{"formula": "Ta3CrAl2C2", "sg": "P3m1", "xc": "SevenNet-l3i5 (machine-learned potential)", "elastic stiffness constant C44 [GPa]": 75.48, "Poisson's ratio (Voigt–Reuss–Hill average)": 0.327, "polycrystalline longitudinal elastic wave velocity vl [km/s]": 5.241, "polycrystalline shear wave velocity [km/s]": 2.655, "Debye temperature (elastic) [K]": 369.6}
{"formula": "NiAl2B2", "sg": "No. 127", "xc": "SevenNet-0 (machine-learned potential)", "elastic stiffness constant C44 [GPa]": 30.46, "Poisson's ratio (Voigt–Reuss–Hill average)": 0.333, "polycrystalline longitudinal elastic wave velocity vl [km/s]": 6.607, "polycrystalline shear wave velocity [km/s]": 3.306, "Debye temperature (elastic) [K]": 512.2}
{"formula": "CdAlPTe", "sg": "No. 160", "xc": "SevenNet-l3i5 (machine-learned potential)", "elastic stiffness constant C44 [GPa]": 18.20, "Poisson's ratio (Voigt–Reuss–Hill average)": 0.329, "polycrystalline longitudinal elastic wave velocity vl [km/s]": 4.258, "polycrystalline shear wave velocity [km/s]": 2.148, "Debye temperature (elastic) [K]": 238.8}
{"formula": "Cu2SnSiP4", "sg": "No. 82", "xc": "PET-OMat-S (machine-learned potential)", "elastic stiffness constant C44 [GPa]": 31.30, "Poisson's ratio (Voigt–Reuss–Hill average)": 0.372}
{"formula": "TaTi5Pt2", "sg": "P-4m2", "xc": "EAM (force field)", "elastic stiffness constant C44 [GPa]": 14.07, "Poisson's ratio (Voigt–Reuss–Hill average)": 0.395, "polycrystalline longitudinal elastic wave velocity vl [km/s]": 4.354, "polycrystalline shear wave velocity [km/s]": 1.815, "Debye temperature (elastic) [K]": 236.1}
{"formula": "TaVW2", "sg": "No. 225", "xc": "GGA-PBEsol", "elastic stiffness constant C44 [GPa]": 57.64, "Poisson's ratio (Voigt–Reuss–Hill average)": 0.378, "polycrystalline longitudinal elastic wave velocity vl [km/s]": 4.676, "polycrystalline shear wave velocity [km/s]": 2.069, "Debye temperature (elastic) [K]": 279.6}
{"formula": "Li3Zn", "sg": "No. 225", "xc": "r²SCAN", "elastic stiffness constant C44 [GPa]": 20.36, "Poisson's ratio (Voigt–Reuss–Hill average)": 0.343}
{"formula": "Zn2HfGeO6", "sg": "No. 146", "xc": "SevenNet-0 (machine-learned potential)", "elastic stiffness constant C44 [GPa]": 66.44, "Poisson's ratio (Voigt–Reuss–Hill average)": 0.336, "polycrystalline longitudinal elastic wave velocity vl [km/s]": 6.112, "polycrystalline shear wave velocity [km/s]": 3.040, "Debye temperature (elastic) [K]": 456.0}
{"formula": "Mg6S3Se2Te", "sg": "No. 160", "xc": "MACE-MPA-0 (machine-learned potential)", "elastic stiffness constant C44 [GPa]": 13.87, "Poisson's ratio (Voigt–Reuss–Hill average)": 0.347, "polycrystalline longitudinal elastic wave velocity vl [km/s]": 5.055, "polycrystalline shear wave velocity [km/s]": 2.450, "Debye temperature (elastic) [K]": 275.3}
{"formula": "Mg3Zn3S4Te2", "sg": "No. 156", "xc": "PET-OMat-S (machine-learned potential)", "elastic stiffness constant C44 [GPa]": 15.75, "Poisson's ratio (Voigt–Reuss–Hill average)": 0.318, "polycrystalline longitudinal elastic wave velocity vl [km/s]": 4.553, "polycrystalline shear wave velocity [km/s]": 2.354, "Debye temperature (elastic) [K]": 268.8}
{"formula": "LiVRhTl", "sg": "F-43m", "case": "on the lattice of LiTaRhTl", "xc": "r²SCAN", "elastic stiffness constant C44 [GPa]": 24.20, "Poisson's ratio (Voigt–Reuss–Hill average)": 0.400, "polycrystalline longitudinal elastic wave velocity vl [km/s]": 3.777, "polycrystalline shear wave velocity [km/s]": 1.543, "Debye temperature (elastic) [K]": 206.2}
{"formula": "Cu3PSe4", "sg": "No. 121", "xc": "vdW-DF3-opt1", "elastic stiffness constant C44 [GPa]": 38.73, "Poisson's ratio (Voigt–Reuss–Hill average)": 0.336, "polycrystalline longitudinal elastic wave velocity vl [km/s]": 4.490, "polycrystalline shear wave velocity [km/s]": 2.230, "Debye temperature (elastic) [K]": 273.2}
{"formula": "Ti3WRu3Co", "sg": "No. 99", "xc": "CHGNet 0.3.0 (machine-learned potential)", "elastic stiffness constant C44 [GPa]": 19.85, "Poisson's ratio (Voigt–Reuss–Hill average)": 0.447, "polycrystalline longitudinal elastic wave velocity vl [km/s]": 4.846, "polycrystalline shear wave velocity [km/s]": 1.504, "Debye temperature (elastic) [K]": 209.7}
{"formula": "CrFe2Ni9", "sg": "No. 123", "xc": "SevenNet-l3i5 (machine-learned potential)", "elastic stiffness constant C44 [GPa]": 107.3, "Poisson's ratio (Voigt–Reuss–Hill average)": 0.321, "polycrystalline longitudinal elastic wave velocity vl [km/s]": 5.928, "polycrystalline shear wave velocity [km/s]": 3.046, "Debye temperature (elastic) [K]": 455.3}
{"formula": "IrPd8", "sg": "No. 139", "xc": "SevenNet-0 (machine-learned potential)", "elastic stiffness constant C44 [GPa]": 76.48, "Poisson's ratio (Voigt–Reuss–Hill average)": 0.374, "polycrystalline longitudinal elastic wave velocity vl [km/s]": 4.323, "polycrystalline shear wave velocity [km/s]": 1.941, "Debye temperature (elastic) [K]": 262.2}
{"formula": "Mn2CuGa", "sg": "No. 123", "xc": "PET-OMat-S (machine-learned potential)", "elastic stiffness constant C44 [GPa]": 94.18, "Poisson's ratio (Voigt–Reuss–Hill average)": 0.249, "polycrystalline longitudinal elastic wave velocity vl [km/s]": 4.950, "polycrystalline shear wave velocity [km/s]": 2.862, "Debye temperature (elastic) [K]": 401.4}
{"formula": "CaNi2GeSi", "sg": "No. 129", "case": "with the lattice vectors of CaPt2GeSi", "xc": "GGA-PBEsol", "elastic stiffness constant C44 [GPa]": 34.72, "Poisson's ratio (Voigt–Reuss–Hill average)": 0.239, "polycrystalline longitudinal elastic wave velocity vl [km/s]": 4.370, "polycrystalline shear wave velocity [km/s]": 2.559, "Debye temperature (elastic) [K]": 323.4}
{"formula": "BeCdGe2As4", "sg": "No. 121", "xc": "PET-MAD-S 1.6 (machine-learned potential)", "elastic stiffness constant C44 [GPa]": 47.55, "Poisson's ratio (Voigt–Reuss–Hill average)": 0.264, "polycrystalline longitudinal elastic wave velocity vl [km/s]": 4.656, "polycrystalline shear wave velocity [km/s]": 2.638, "Debye temperature (elastic) [K]": 309.4}
{"formula": "Zr2FeIr2CoGa2", "sg": "No. 115", "xc": "MACE-MPA-0 (machine-learned potential)", "elastic stiffness constant C44 [GPa]": 91.01, "Poisson's ratio (Voigt–Reuss–Hill average)": 0.355, "polycrystalline longitudinal elastic wave velocity vl [km/s]": 4.788, "polycrystalline shear wave velocity [km/s]": 2.269, "Debye temperature (elastic) [K]": 306.7}
{"formula": "Nb3Pt5", "sg": "No. 123", "xc": "PET-OMat-S (machine-learned potential)", "elastic stiffness constant C44 [GPa]": 107.5, "Poisson's ratio (Voigt–Reuss–Hill average)": 0.309, "polycrystalline longitudinal elastic wave velocity vl [km/s]": 4.626, "polycrystalline shear wave velocity [km/s]": 2.433, "Debye temperature (elastic) [K]": 319.4}
{"formula": "Zr3Ir2RhIn3", "sg": "No. 189", "xc": "PET-MAD-S 1.6 (machine-learned potential)", "elastic stiffness constant C44 [GPa]": 82.91, "Poisson's ratio (Voigt–Reuss–Hill average)": 0.326, "polycrystalline longitudinal elastic wave velocity vl [km/s]": 4.459, "polycrystalline shear wave velocity [km/s]": 2.268, "Debye temperature (elastic) [K]": 284.7}
{"formula": "CrReO6", "sg": "P4/mmm", "xc": "CHGNet 0.3.0 (machine-learned potential)", "elastic stiffness constant C44 [GPa]": 42.18, "Poisson's ratio (Voigt–Reuss–Hill average)": 0.278, "polycrystalline longitudinal elastic wave velocity vl [km/s]": 7.044, "polycrystalline shear wave velocity [km/s]": 3.908, "Debye temperature (elastic) [K]": 548.3}
{"formula": "Rb2LiMnH6", "sg": "No. 164", "xc": "LDA", "elastic stiffness constant C44 [GPa]": 5.72, "maximum spin magnetic moment on a single atom [μB]": 1.648, "Poisson's ratio (Voigt–Reuss–Hill average)": 0.259, "polycrystalline longitudinal elastic wave velocity vl [km/s]": 3.485, "polycrystalline shear wave velocity [km/s]": 1.987, "Debye temperature (elastic) [K]": 276.2}
{"formula": "Cs2LiRhF6", "sg": "P-3m1", "xc": "PET-MAD-S 1.6 (machine-learned potential)", "elastic stiffness constant C44 [GPa]": 7.02, "Poisson's ratio (Voigt–Reuss–Hill average)": 0.303}